At the LDA (Quantum ESPRESSO, on a learned potential's structure) level, a Σ = 7 (123) CSL boundary in copper decorated with S atoms in interstices 1 and 2 shows a ΔE_seg per defect of -1.02 eV.

At the DFT (r2SCAN) level, Sn substituting for Si in atomic layer 2 of the interface between amorphous Ti0.50Si0.50 and Si (site 3, coordinated by 2 Ti and 3 Si, sample 23) shows a volume change on adding the dopant of 8.09 Å3, a residual energy after dopant removal of 0.00043 eV and an unsigned residual change in volume following dopant removal of 0.050 Å3.

At the PET-MAD (a learned potential) level, a (10-11) grain boundary in Ru with O in hole 2 and O for its roomy atom and O for its tight atom, in a 4-fold cell shows a ΔE_seg per defect of -0.632 eV, an EGB of -0.177 J m-2 and an excess volume of 0.635 Å.

According to LDA (SIESTA, on a learned potential's structure, single-ζ), a Σ = 5 (210) copper grain boundary with carbon segregated to both interstitial void 2 and the spacious substitutional site has an area-specific resistance (ASR) of 1.482 fΩ m².